Calculated properties

MnO3Zr in R-3
functional: an independent-particle absorption spectrum (r2SCAN, shifted to HSE06's gap)
calculated blueshift of the optical absorption onset from the electronic band gap: 0.08 eV
birefringence Δn at 589 nm: 0.086
index of refraction at 589 nm: 2.09

InS3Sm in Pmc21
functional: HSE
lattice thermal conductivity along the a axis at room temperature from the Boltzmann transport equation with HSE06: 3.92 W m⁻¹ K⁻¹
κL along b at room temperature (BTE, HSE06): 1.65 W m⁻¹ K⁻¹
lattice part of the thermal conductivity parallel to c at room temperature (Boltzmann transport theory, HSE06 hybrid DFT): 2.84 W m⁻¹ K⁻¹
mean free path above which phonons carry half of the heat at room temperature (Boltzmann transport, HSE06): 34.8 nm
mean phonon thermal conductivity κph at room temperature for isotopically pure material (Boltzmann transport, HSE06): 2.83 W m⁻¹ K⁻¹
HSE06-BTE ratio of four-phonon to total scattering for heat-conducting modes at room temperature: 7.2 %